{"compound": "Au₂AsPS₈", "space_group": "P-4, No. 81", "method": "TM", "calculated energy band gap [eV]": 0.56}